Crystal & Space group & Functional & Average bond length from Rh to its 7 closest atoms [Å] & Average bond length from Ni to its 7 closest atoms [Å] \\
\hline
Ni2RhTe4 & C2/m, monoclinic & PBEsol & 2.689 & 2.634 \\